First-principles data

titanium zinc antimonide Ti2ZnSb3 (P-4m2) | r2SCAN | number of 5p electrons per antimony atom in filled states 3.7 | mean energy of the filled antimony 5p states measured from the Fermi level -3.00 eV
C3H3LiMnO6 (P2_13) | r2SCAN+U+rVV10 | B/G 1.44 | speed of sound (longitudinal) 4.11 km s⁻¹ | shear sound velocity 2.47 km s⁻¹ | average sound speed v_avg 2.73 km s⁻¹ | characteristic Debye temperature Θ 359 K | glass limit of κ_lat 0.98 W/m·K
intermetallic Mg2Pd8Sn (C2/m) | r2SCAN | average interband ε₂ between 800 and 2500 nm 38
MgRuB (Fddd) | r2SCAN | elastic stiffness C44 80.6 GPa | elastic stiffness C55 31.8 GPa | elastic stiffness C66 90.3 GPa